monoclinic HfO2, C on the O site (C(O)), threefold-coordinated O site, -2 charge state
functional: DFT (r2SCAN)
on-site force constant of C along the softest direction: 5.2 eV/Å²
middle eigenvalue of the on-site force-constant matrix of C: 21.8 eV/Å²
on-site IFC of C (stiffest axis): 40.5 eV/Å²

β-Si3N4 [P63/m], C on Si's site, charge -2, C relaxed off the site
functional: DFT-PBEsol
on-site force constant of C along the softest direction: 19.5 eV/Å²
middle eigenvalue of the on-site force-constant matrix of C: 25.8 eV/Å²
on-site IFC of C (stiffest axis): 31.5 eV/Å²